{"compound": "Cu5CaSi", "space_group": "P4/mmm", "method": "PBEsol+SOC", "average DOS within approximately ±0.2 eV of the Fermi level [states/eV per atom]": 0.271}